DFT results

Crystal	Space group	System	Theory	Remark	Result
LiCNi3	Pm-3m	-	r2SCAN+rVV10	-	theoretical bandgap energy 0.0 eV
Mo3SSe3Te2	-	sheet, +0.5% biaxial strain in its plane	DFT (LDA)	doubtful	electron affinity (EA) 4.0 eV
trigonal magnesium zinc oxide Mg2ZnO3	#164	+1% equibiaxial strain in (0001)	DFT (LDA)	-	lowest ω_opt(Γ) (< 0 if imaginary) 145.4 cm⁻¹
cubic lead metasilicate	#221	+1.6% equibiaxial strain in (111)	DFT-PBE	without LO-TO splitting	highest optical phonon frequency at Γ 505 cm⁻¹